DFT results

Zn₅HgO₆ (space group #12)
functional: MACE-MPA-0 (machine-learned potential)
formation energy: -1.18 eV/atom

Bi₂Se₂Te (space group #160)
functional: GFN1-xTB (tight binding)
energy relative to the R-3m structure: -3.18 meV/atom

GeSbSe₃ (space group #148)
functional: r2SCAN+D3(BJ)
remark: without LO-TO splitting
highest zone-center phonon: 322 cm-1

2H-VSe₂
functional: r2SCAN-L
magnetic moment: 0.33 μB/atom